Calculated properties

formula & symmetry & system & theory & remark & result \\
\hline
GaAl3P4 & P-43m, cubic & neutral missing Al atom, 32-atom cell & r2SCAN+D4 & - & calculated HOMO-LUMO gap 0.268 eV \\
WMoS3Se & P3m1, trigonal & P atom occupying a S lattice site (site 3 of 6), 16.7% P & GFN1-xTB (tight binding) & doubtful: it relaxed to a cell whose proportions differ from the given one's by over 8% & calculated HOMO-LUMO gap 0.000 eV \\
Ge3N4 & I-43d, cubic & neutral Ge self-interstitial, 28-atom cell & PBE+D3 & - & calculated HOMO-LUMO gap 0.020 eV \\
anatase-type ZrO2 & I41/amd, tetragonal & P atom occupying an O lattice site, 1 in 20 & HSE06@PBE & - & calculated HOMO-LUMO gap 1.892 eV; net magnetic moment of the simulation cell (spin only) 1 μ_B; maximum spin magnetic moment on a single atom 0.264 μ_B \\
Ga2InAs3 & Cm, monoclinic & Se atom occupying an As lattice site (next to 4 Ga), under +0.8% of biaxial strain in the (10-10) plane ({211} on the underlying cubic axes), 1 in 12 & PBE & - & calculated HOMO-LUMO gap 0.000 eV \\
PtSnS4 & P3m1, trigonal & neutral S on the Pt site, 24-atom cell & PBEsol & - & calculated HOMO-LUMO gap 0.082 eV \\
In4N3P & P-43m, cubic & - & r²SCAN & - & calculated HOMO-LUMO gap 0.000 eV \\
GeSi5 & Cmc21 & P substituting for Ge, 16.7% P & WC & - & calculated HOMO-LUMO gap 0.000 eV \\
In5AlN6 & P-4m2 & C substituting for N (site 3 of 3), 8.33% C & PBEsol & doubtful: the moment doesn't fit the electron count, so bands are partly filled on this k-mesh & calculated HOMO-LUMO gap 0.000 eV \\
Al3InN4 & P3m1, trigonal & neutral missing N atom (site 1 of 4), 32-atom cell & HSE06 & - & calculated HOMO-LUMO gap 0.143 eV; maximum spin magnetic moment on a single atom 0.052 μ_B \\
HfTe2 & Fd-3m & - & HSE03 & - & calculated HOMO-LUMO gap 0.000 eV \\
NbTaP2 & Imm2, orthorhombic & neutral Nb on the Ta site, under -2% of biaxial strain in the (001) plane ({001} on the underlying tetragonal axes), 36-atom cell & PBEsol & - & calculated HOMO-LUMO gap 0.000 eV \\
In6PAs3Sb2 & P3m1, trigonal & - & r2SCAN+rVV10 & - & calculated HOMO-LUMO gap 0.000 eV \\
PbCdPF & P4/nmm & neutral Pb-on-P antisite, 32-atom cell & HSEsol & - & calculated HOMO-LUMO gap 0.000 eV; maximum spin magnetic moment on a single atom 0.174 μ_B \\
Hg3Cd3S2Se4 & P3m1, trigonal & neutral missing Hg atom (site 2 of 3), 36-atom cell & PBEsol & - & calculated HOMO-LUMO gap 0.000 eV \\
SbBN2 & P-3m1, trigonal & neutral missing B atom, 32-atom cell & LDA & doubtful: the moment doesn't fit the electron count, so bands are partly filled on this k-mesh & calculated HOMO-LUMO gap 0.000 eV \\
Mo2Se2TeS & - & Ta substituting for Mo (next to 2 Mo, 2 S, 3 Se and 1 Te) in a sheet, 1 in 12 & PBE & - & calculated HOMO-LUMO gap 0.000 eV \\
V3Al3N8 & R3, rhombohedral & C atom occupying a N lattice site (next to 3 Al), 12.5% C & PBEsol & - & calculated HOMO-LUMO gap 0.000 eV \\
Zn2SSe & P3m1, trigonal & neutral missing Zn atom (next to 1 S and 3 Se), 36-atom cell & PBE0 & doubtful: the step to a band edge, which was taken from another method's bands, may not hold here & calculated HOMO-LUMO gap 1.143 eV \\
HgCdTe2 & R3m, rhombohedral & In atom occupying a Hg lattice site, 1 in 7 & r²SCAN & - & calculated HOMO-LUMO gap 0.000 eV \\
15R-ZnS & - & B atom occupying a Zn lattice site (site 3 of 5), 20% B & PBEsol & - & calculated HOMO-LUMO gap 0.000 eV \\
trigonal Se & P3121 & neutral Se vacancy, 27-atom cell & PBE+D3 & - & calculated HOMO-LUMO gap 0.271 eV \\
MoWTe4 & P-6m2, hexagonal & Al atom occupying a Mo lattice site, 1 in 4 & HSE06 & - & calculated HOMO-LUMO gap 0.000 eV; maximum spin magnetic moment on a single atom 0.295 μ_B \\
SnSiGe2 & P3m1 & - & revTPSS & - & calculated HOMO-LUMO gap 0.064 eV \\